Computed values

With r²SCAN0, we obtain for CaZrP2O8 (C2/m) a theoretical electronic band gap of 6.70 eV.
With DFT (r2SCAN), we obtain for ordered Ti1.5Hf0.5Cu (P4/mmm) a theoretical electronic band gap of 0.00 eV.
With hybrid DFT (HSE06), we obtain for Ga2PN (P4/mmm) (+2.4% biaxial strain in the (001) plane) a theoretical electronic band gap of 0.00 eV.
With vdW-DF-cx, we obtain for zinc(II) oxide (ZnO) (P6_3mc) (biaxial ε∥ = -1%, (11-20) plane) a theoretical electronic band gap of 0.66 eV. Measurements on unstrained ZnO (wurtzite, P63mc) find a band gap of 3.37 eV (bulk).